Simulation summary

compound & symmetry & method & remark & bulk modulus [GPa] \\
\hline
Al3 La1 Pd4 & R-3m & PET-OMat-S (machine-learned potential) & - & 102 \\
Lu1 S1 Te3 Tl2 Y1 & Pm & PET-MAD-S 1.6 (machine-learned potential) & - & 31 \\
V4 W1 Zr1 & F-43m & MACE-MPA-0 (machine-learned potential) & - & 194 \\
In1 N2 Sc1 & P2/m & r2SCAN & - & 198 \\
C3 Mo1 Nb1 V2 & R3m & SevenNet-l3i5 (machine-learned potential) & - & 217 \\
Hf3 Ti1 Zn4 & Im-3m & PBEsol & - & 127 \\
C1 Hf1 N3 Nb3 & Pm-3m & HSE06 & - & 324 \\
In4Te3S & Pm & PBEsol & - & 30 \\
C2 N1 Zr3 & I4/mmm & r2SCAN & - & 243 \\
Cu4 Pd1 Sn1 & F-43m & PET-OMat-S (machine-learned potential) & - & 120 \\
Br1 Cs2 F5 K1 Mo1 & I4mm & PBEsol & - & 20 \\
Au2 Sn1 Ti1 & P4/mmm & PET-OMAD-S (machine-learned potential) & - & 127 \\
Hf1 Pb1 S3 Te1 & P3m1 & rVV10 & - & 32 \\
Al2 Bi1 P1 & Pmc21 & PBEsol & - & 61 \\
Bi2 Na3 Sb1 Te6 & C2/m & PBEsol & doubtful: it relaxed to a cell whose proportions differ from the given one's by over 8% & 30 \\
Pb1 Se6 Te1 Zr1 & Cm & MACE-MPA-0 (machine-learned potential) & - & 14 \\
K2 Mg1 Pb1 Te4 & I-42m & PET-OMAD-S (machine-learned potential) & - & 17 \\
PbB2Se3S & C2 & PBEsol & - & 47 \\
Ba1 Pt1 Te1 & I41md & PBEsol & - & 69 \\
NiIn2 & P4/mmm & PET-OMat-S (machine-learned potential) & - & 74 \\
Cu3In2FeS6 & C2 & PET-OMat-S (machine-learned potential) & not the ground state & 70 \\
Ag2 Al2 Sr1 & I4/mmm & PET-MAD-S 1.6 (machine-learned potential) & - & 59 \\
Al6 As1 N5 & P31m & r2SCAN & - & 176 \\
B2 N1 P1 & P-4m2 & PBEsol & - & 232 \\
Ir4 Pd1 Pt3 & I4/mmm & PBEsol & - & 325 \\
B2 Mn2 Tb1 & I4/mmm & MACE-MPA-0 (machine-learned potential) & not the ground state & 120 \\
Bi3 K3 S2 Se3 Te1 & Cm & PET-MAD-S 1.6 (machine-learned potential) & - & 33 \\
La2 N3 O1 Y2 & Pm & HSE06 & - & 150 \\
CsAgCdTe2 & I-4m2 & PET-OMat-S+D3(BJ) (machine-learned potential) & - & 24 \\
N6 Ti1 V1 Zr4 & P3m1 & SevenNet-0 (machine-learned potential) & - & 255 \\
Mo1 N3 W2 & Cm & PBEsol & - & 392 \\
Al1 N2 Ru1 Ta2 & P4/nmm & PBEsol & - & 222 \\